When an O atom (bonded to 1 In, 1 Ga and 2 Zn; 2.80 Å from the defect) at an O vacancy (charge 0; the missing O was bonded to 1 In, 2 Ga and 1 Zn; nearest metals Zn at 1.7 Å, Ga at 1.8 Å, Ga at 1.9 Å, In at 2.5 Å and Zn at 3.7 Å) in InGaZnO4 (amorphous, low density, 5.24 g/cm³) is calculated with r2SCAN meta-GGA (remark: not checked against measurements; a learned potential made the glass; with the core hole its sign may differ), the initial-state O 1s core-level binding energy shift relative to the O average in the defect-free film is 0.20 eV and the initial-state contribution to the O 1s binding energy shift, referenced to the same atom with no defect present is -0.11 eV. When an added Sb atom (bonded to 3 Si at 2.55 to 2.65 Å and 1 Hf at 3.34 Å; 0.3 Å into the Si from the interface) at a Si dangling bond (backed by three Si) with Sb in place of the Si (charge 0; 0.3 Å into the Si from the interface) in a stack of Si(001) with an overlayer of HfO2 is calculated with r2SCAN ΔSCF on HSE06 geometries (remark: atoms' shifts narrowly missed their lab check; one small model of the interface), the difference of the Sb 3d binding energy from that of gaseous SbH3 (the solid's counted from the valence band maximum of Si, and the gas's from the vacuum level) is -7.80 eV. We ran r2SCAN+rVV10 on rescaled PBEsol geometries on cleavage through a sheet of Fe on Co sites in the (0001) plane of Co in P63/mmc (4.78 Fe per nm² or 1 per 4 primitive cells of the plane, neutral cell, cut between atomic planes 1.98 Å apart) (remark: not checked against measurements) and found that its rigid ΔW_sep per Fe atom (doped minus pure crystal) is -0.01 eV, its maximum traction under rigid separation (estimated at the PBEsol peak-traction opening) is 36.7 GPa and its relative change in peak traction with respect to the pure crystal, estimated at the PBEsol peak opening is -0.4 %. When O2* dissociation to 2 O* on Ru(0001) pre-covered with 5.9 O atoms/nm² (surface cell area 1.02 nm²) is calculated with rev-vdW-DF2 (remark: this method missed its lab check on clean surfaces' barriers; no saddle, as the path falls straight to the products; the top lies below the separated reactants or products), the maximum energy along the proposed reaction path, relative to the adsorbed reactant is -0.03 eV and the energy of the highest point on the proposed reaction path with respect to the isolated adsorbed products is 2.78 eV. We ran transition-state theory on optB88-vdW//r2SCAN+rVV10 on the reaction C5H14NSi* + H2O → SiMe3(NMe2) + OH* at a full inhibitor layer of (dimethylamino)trimethylsilane (bound by SiMe3(NMe2) → SiC5H14N* + ½ H2; 2.0 per nm²) on bare Mo(110) slab (surface cell area 1.54 nm², p = 10 Pa) (remark: r2SCAN+rVV10 missed its lab check on layers' densities and losses; includes a rearrangement of the surface) and found that its Arrhenius activation energy of the reaction from the adsorbed state at 250 °C is 0.35 eV and its log10 of the first-order rate constant for reaction of the adsorbed species, in s⁻¹, at 250 °C is 9.3. We ran transition-state theory on rev-vdW-DF2//r2SCAN+rVV10 on the reaction HfCp(NMe2)3 → C11H22HfN3* + H* (by C-H scission; HfCp(NMe2)3 = (cyclopentadienyl)tris(dimethylamido)hafnium) at a full inhibitor layer of acetylacetone (enol) (bound by Hacac → C5H7O2* + ½ H2; 2.7 per nm²), less one molecule per cell, on bare W(110) (1.48 nm² cell, gas at 10 Pa) (remark: not checked against measurements; with estimated vibrations) and found that its Arrhenius activation energy of the reaction from the adsorbed state at 250 °C is 1.10 eV, its log10 of the first-order rate constant for reaction of the adsorbed species, in s⁻¹, at 250 °C is 2.5, its log10(k_rev/s⁻¹) at 250 °C is 3.2 and its log10 of the fraction of impinging molecules that react at 250 °C is -3.0. When MoF6 on C(100)-(2×1):H with one H per dimer carbon (coverage 0.99 × 10¹⁴ cm⁻², molecular state) is calculated with r2SCAN+rVV10 (remark: the gap nearly closes, so it's sensitive to the cell and method), the minimum nonbonded Mo(ads)···H(surf) distance is 3.15 Å and the largest Mo-F bond length change, adsorbed minus free molecule is 0.031 Å. When gaseous CuCl(OH2) (name: aquachlorocopper) is calculated with PBE0-D3(BJ)//ωB97X-D3(BJ) (remark: not checked against measurements; the double hybrid and the other functionals disagree), the VIE is 8.97 eV and the adiabatic IE is 8.87 eV. We ran r2SCAN+rVV10 on rescaled rev-vdW-DF2 geometries on diffusion of subsurface N toward the Cu(111) surface (θ_N = 2.0 nm⁻², IS: lowest subsurface minimum at depth ≤ 2.15 Å, FS: lowest on-surface minimum) and found that its overall classical barrier height (ZPE excluded) is 0.42 eV. We ran r2SCAN+rVV10 on initially clean NiAl(110) after adsorption of 8.7 I atoms per nm² (0.92 nm² surface cell) (remark: a rebuilt layer, which a real surface needn't reach; from a provisional projection) and found that its mean I-Ni ICOHP (added I bonded to 1 Al and 1 Ni) is -1.58 eV, its mean I-Ni bond order ICOBI (added I bonded to 1 Al and 1 Ni) is 0.29, its mean I-Al ICOHP (added I bonded to 1 Al and 1 Ni) is -3.81 eV and its mean I-Al bond order ICOBI (added I bonded to 1 Al and 1 Ni) is 0.63. When a Sn atom (in C4H12N2Sn; bonded to 2 N, and to O of the surface) of the adsorbed product of the step O-Sn(NMe2)3* + H → O-Sn(NMe2)2* + HNMe2 (earlier: Sn(NMe2)4 binds at O-H and loses NMe2 as HNMe2) on α-cristobalite SiO2(101) with 4.9 single silanols per nm² (coverage 0.61 per nm²) is calculated with HSE06 ΔSCF on r2SCAN+rVV10 geometries (remark: not checked against measurements; the product may have lower forms), the core-level Sn 3d5/2 binding-energy shift (relative to Sn bonded to 4 N in gaseous Sn(NMe2)4) is 0.45 eV. When C in place of one Al atom 4.0 Å below the Al-terminated Al3Ti(110) surface (C relaxes off the site) is calculated with BEEF-vdW on rescaled rev-vdW-DF2 geometries (remark: the same calculation in rev-vdW-DF2 missed its lab check on pure metals), the ΔE for host + CH4(g) → host with C in place of one Al + 2 H2(g) + Al(s) is 3.41 eV. We ran rev-vdW-DF2 on F atom transfer from adsorbed SiFI to the Si-terminated CoSi2(111) surface, leaving SiI* (remark: not checked against measurements) and found that its ΔrE for separately adsorbed species is 0.14 eV. We ran transition-state theory on r2SCAN+rVV10 on the reaction N-H* + Ru(EtCp)2 → N-Ru(EtCp)* + EtCpH (Ru(EtCp)2 = bis(ethylcyclopentadienyl)ruthenium) on amorphous Si2N2O with surface coverages of 1.7 nm⁻² for NH2, 3.4 nm⁻² for OH and 3.4 nm⁻² for NH (surface cell area 1.18 nm², p = 10 Pa) (remark: this method missed its lab check on sticking probabilities; an upper limit; its edge-sharing tetrahedra may be unusually reactive; one patch of a glass that a learned potential made; the slab has a lower form; with estimated vibrations) and found that its log₁₀ of the net reaction rate per surface site (s⁻¹) at 150 °C, side reactions ignored is -19.7, its log₁₀ of the net reaction rate per surface site (s⁻¹) at 250 °C, side reactions ignored is -15.1, its log₁₀ of the net reaction rate per surface site (s⁻¹) at 350 °C, side reactions ignored is -12.0 and its log₁₀ of the net reaction rate per surface site (s⁻¹) at 450 °C, side reactions ignored is -10.2. When oxygen vacancy in amorphous In–Zn–O (In:Zn = 1:5) (site mean) is calculated with HSE06 hybrid DFT (remark: a learned potential made the glass; not checked against measurements), the minimum single-hop barrier for vacancy migration, q = +2 is 0.64 eV. When a complex of a nitrogen-site vacancy and a germanium dopant on a silicon site in beta-N4Si3 (3-fold Si-coordinated N site, mean distance 1.73 Å, total magnetic moment 1 μB for q = 0 and 0 μB for q = -1, metastable configuration for q = -1) is calculated with HSE06 + one-dimensional multiphonon theory (remark: depends on where the coupling is taken; such values missed their lab check badly, and real capture can be far faster), the direct multiphonon electron capture cross-section at 300 K, charge state 0 is 1.3e-21 cm², the direct multiphonon electron capture cross-section at 150 K, charge state 0 is 3.8e-22 cm², the direct multiphonon electron capture cross-section at 450 K, charge state 0 is 5.7e-21 cm², the Cn (300 K, direct multiphonon capture, defect charge q = 0 before capture) is 1.8e-14 cm³/s and the local Arrhenius activation energy of the electron-capture cross-section σn at about 300 K, trap charge 0 before capture is 0.08 eV. When NO on Ir(111) is calculated with r2SCAN+rVV10//rev-vdW-DF2 (remark: the same calculation in rev-vdW-DF2 missed its lab check), the energy of adsorption (negative = exothermic) is -2.26 eV and the formation energy referenced to gas-phase NH3, H2O and H2 is 2.20 eV. We ran optB86b-vdW on a parallel two-layer stack with HfS2 (AbC) below and PtSe2 (BcA) above (sites labeled bottom to top, uppercase for anions and lowercase for cations, strained to the same lattice parameter) (remark: not checked against measurements; sensitive to the choice of valence shells) and found that its total energy referenced to the AbC AbC stacking order is 17.05 meV per unit cell and its perpendicular distance between facing atomic planes of neighbouring layers is 3.083 Å. We ran optB88-vdW//rev-vdW-DF2 on an adlayer of Me-amd on Si-terminated IrSi(011) (axes b < a < c) (1.57 nm² cell, Me-amd: N,N'-dimethylacetamidinate) (remark: not checked against measurements) and found that its Ē_f per adsorbate (θ = 0.6 nm⁻², zero of energy: CH4(g), NH3(g), H2(g)) is 2.33 eV, its Ē_f per adsorbate (θ = 1.3 nm⁻², zero of energy: CH4(g), NH3(g), H2(g)) is 2.37 eV, its Ē_f per adsorbate (θ = 1.9 nm⁻², zero of energy: CH4(g), NH3(g), H2(g)) is 2.46 eV, its Ē_f per adsorbate (θ = 2.5 nm⁻², zero of energy: CH4(g), NH3(g), H2(g)) is 2.49 eV, its Ē_f per adsorbate (θ = 3.2 nm⁻², zero of energy: CH4(g), NH3(g), H2(g)) is 2.70 eV and its Ē_f per adsorbate (θ = 3.8 nm⁻², zero of energy: CH4(g), NH3(g), H2(g)) is 2.97 eV. We ran ωB97M-V/SMD//B3LYP-D4 on Ta–O bond scission in TaO(OH)2-OTaO(OH)2, a molecular model of Ta2O5, via acidic hydrolysis with H3O⁺ in water (6 additional explicit water molecules, 1 M etchant, hydrolysis) (remark: this method missed its lab check; the metal has fewer neighbors than in many solids, so may react far more easily than its film; the metal may hold too few waters; ωB97M-V's barriers on metals are below measured ones; forms with a further bridge, which can be much lower, were left out) and found that its gas-phase electronic energy component of the Gibbs free energy of activation at 25 °C is 80.7 kJ/mol, its continuum solvation contribution to the Gibbs energy of activation at 25 °C is 22.9 kJ/mol, its ZPE contribution to ΔG‡ at 25 °C is -1.9 kJ/mol, its finite-temperature enthalpy correction to the Gibbs free energy barrier (without ZPVE) at 25 °C is -4.2 kJ/mol and its entropy term (-TΔS) of the free energy barrier at 25 °C is 6.7 kJ/mol. We ran RPBE//r2SCAN+rVV10 on the reaction H* + H* → H2(g) (recombinative desorption) at facing atoms of two dimer rows (Ge-H and Ge-H) on otherwise unpassivated Si(001)-(2×1) (2.36 nm² surface cell) (remark: r2SCAN+rVV10 missed its lab check on barriers; a bare dimer is flat rather than buckled in some state; a state with two lone dangling bonds may have a lower, spin-polarized form) and found that its activation energy Ea is 1.72 eV and its reverse activation energy from the adsorbed products is 0.37 eV. We ran r2SCAN meta-GGA on a cobalt dopant on a vanadium site in hexagonal Si2V in P6_222, no. 180 (remark: not checked against measurements) and found that its formation energy relative to the most stable Co site in the extreme V-rich limit, where a native defect has zero formation energy is 1.24 eV, its formation energy relative to the most stable Co site in the extreme Si-rich limit, where a native defect has zero formation energy is 0.00 eV and its relative formation energy of Co (most stable site = 0) at chemical potentials midway between the two limits is 0.00 eV. When OsAl in Pm-3m is calculated with LAK (remark: not checked against measurements), the resistivity–mean free path product, constant-λ approximation is 5.65 ×10⁻¹⁶ Ω m². We ran rev-vdW-DF2 on *C2H6 → *C2H5 + *H on the Al/Co-terminated CoAl(110) facet and found that its transition-state C–H bond length for the bond being broken is 1.55 Å, its magnitude of the TS imaginary frequency with the slab atoms held fixed is 970 cm^-1, its net Bader charge of the adsorbate at the transition state is -0.24 e and its change in forward activation energy on including zero-point energy is -0.14 eV. We ran optB86b-vdW on a parallel two-layer stack with ZrS2 (AbC) below and HfS2 (BcA) above (sites labeled bottom to top, uppercase for anions and lowercase for cations, strained to the same lattice parameter) (remark: not checked against measurements) and found that its electrostatic potential of the top vacuum region relative to the bottom one is 16.5 mV, its ω_shear (rigid layers) is 11.1 cm^-1 and its interlayer breathing frequency ωLB in the rigid-layer model is 34.4 cm^-1. We ran r2SCAN ΔSCF on HSE06 geometries on a C atom (bonded to 3 Si at 1.82 to 1.85 Å and 1 Al at 2.33 Å; 0.0 Å from the defect's centre; 0.9 Å into the 4H-SiC from the interface at the C face (000-1) of 4H-SiC) at a C dangling bond (backed by three Si) (charge -1; 0.9 Å into the 4H-SiC from the interface at the C face (000-1) of 4H-SiC) in a stack of heterostructure of Al2O3 on 4H-SiC with (0001) substrate orientation (remark: atoms' shifts narrowly missed their lab check; one small model of the interface) and found that its C 1s binding energy shift with respect to the average in the interior of defect-free 4H-SiC is -1.23 eV. We ran CCSD(T)//ωB97X-D3(BJ) on dissociative ionization of gas-phase PO2(OH) by electron impact to give PO(OH)⁺ + O + 2e⁻ (remark: not checked against measurements) and found that its reaction threshold energy from thermochemistry at 0 K is 15.90 eV. When the gas-phase dissociative ionization e⁻ + SnF(OH)3 → SnF(OH)2 + OH⁺ + 2 e⁻ is calculated with B2GP-PLYP-D3(BJ)//ωB97X-D3(BJ) (remark: not checked against measurements), the reaction threshold energy from thermochemistry at 0 K is 16.61 eV. When the gas-phase reaction AsH2(NiPr2) → AsH2(NHiPr) + propene is calculated with CCSD(T)//PBE0-D3(BJ) (remark: not checked against measurements), the Δ‡H at 298 K (one step) is 263.5 kJ/mol. We ran HSE06 (partly with r2SCAN force constants) + T-matrix and Boltzmann transport on a copper dopant on an aluminum site in zincblende AlAs in F-43m, no. 216 (N_defect = 1e20 cm^-3, charge state -2, free-carrier scattering omitted) (remark: the same calculation in r2SCAN missed its lab check on dopants that give free carriers; the defect's scattering is probably a little low) and found that its relative decrease in lattice thermal conductivity κL at 300 K is 59 % and its increase in inverse thermal conductivity at 300 K is 14 m K/kW. We ran harmonic transition-state theory on r2SCAN+rVV10//rev-vdW-DF2 on the breakup of surface-bound SiCl2OC(CH3)(CHC(CH3)(O)) into surface-bound acac and SiCl2 fragments on the PtSi(011) slab terminated by silicon (bulk cell edges b < a < c) (acac: acetylacetonate) (remark: the same calculation in rev-vdW-DF2 missed its lab check on barriers; the barrier may be far too high, as the path may not begin at the reactant's lowest pose) and found that its log10 of the forward rate constant in s⁻¹ at 200 °C is -5.5, its log10 of the forward rate constant in s⁻¹ at 300 °C is -2.0, its log10 of the forward rate constant in s⁻¹ at 400 °C is 0.4 and its log10 of the reverse rate constant in s⁻¹ at 300 °C, per site at unit coverages is 4.8. We ran RPBE on rescaled PBEsol geometries on the (3 2 -1) surface plane of MoSi2 (C11b structure, unreconstructed, vicinal to (110), second lowest-energy edge termination in PBEsol at midway chemical potentials, whose least coordinated atom is Si with 5 neighbours, with 1 more Si atom per period than the crystal and its terraces would have) (remark: not checked against measurements) and found that its work function is 4.6 eV.